First-principles data

Formula; Symmetry; Case; Functional; Result
Sr2Y4Sb3N2; I4/mmm; Sb-121 Moessbauer spectrometry; r2SCAN+rVV10; site-averaged isomer shift δ_IS (rel. to InSb) 1.79 mm/s
Na11Zn2O8; Pmm2; -; r²SCAN; "average Bader volume per Na atom 9.1 Å3; average Bader volume per Zn atom 12.8 Å3; average Bader volume per O atom 20.5 Å3"
NbIrSi; Pnma; -; r²SCAN; "Nb-site V_zz -5.31 ×10²¹ V/m²; quadrupole asymmetry parameter for niobium 0.20; unsigned quadrupole coupling constant (QCC) of Nb 41.1 MHz; max. NQR freq. (Nb) 6.83 MHz; Si-site V_zz 0.80 ×10²¹ V/m²; quadrupole asymmetry parameter for silicon 0.47"
Nb5Cr; Cmmm; -; r²SCAN; magnetization M 0.00 μB/atom